First-principles data

With r2SCAN ΔSCF, we obtain for a Zn atom (neighbours O at 1.97, 2.01 and 2.07 Å; H at 1.62 Å; nearest metal Zn at 2.82 Å; 1.62 Å from the defect) at interstitial H (charge -1; as H on metal; nearest metals Zn at 1.6 Å, Zn at 1.7 Å, Zn at 2.5 Å, Zn at 3.0 Å and Ga at 3.0 Å) in amorphous Ga-Zn oxide (Ga:Zn = 1:5) (remark: not checked against measurements; a learned potential made the glass; usually not the lowest form at this charge; includes a lasting rearrangement of the glass; without the cell's charged background, about 0.2 eV higher per unit of positive charge) a core-level Zn 2p binding-energy shift (relative to its element's mean in the defect-free film) of 0.05 eV. With HSE06 ΔSCF on r2SCAN geometries, we obtain for a Zn atom (neighbours O at 1.86, 1.99 and 2.07 Å; H at 1.67 Å; nearest metal Zn at 2.56 Å; 1.67 Å from the defect) at an O vacancy holding two H (charge 0; as two H on metals; the missing O was bonded to 1 Ga and 3 Zn; nearest metals Zn at 2.0 Å, Ga at 2.2 Å, Zn at 2.3 Å, Zn at 2.3 Å and Ga at 3.3 Å) in amorphous gallium-zinc oxide (1:2 Ga:Zn) (remark: not checked against measurements; a learned potential made the glass) a core-level Zn 2p binding-energy shift (relative to its element's mean in the defect-free film) of 0.44 eV. Calculations on a Zn atom (neighbours O at 1.94, 2.02, 2.05 and 2.23 Å; H at 1.66 Å; nearest metal In at 2.90 Å; 1.66 Å from the defect) at an O vacancy holding two H (charge 0; as two H on metals; the missing O was bonded to 2 In and 1 Zn; nearest metals Zn at 1.8 Å, In at 1.9 Å, In at 2.4 Å, In at 3.1 Å and Zn at 3.6 Å) in amorphous indium-zinc oxide (1:2 In:Zn) with LAK ΔSCF on r2SCAN geometries (remark: not checked against measurements; a learned potential made the glass) yield a core-level Zn 2p binding-energy shift (relative to its element's mean in the defect-free film) of 0.04 eV.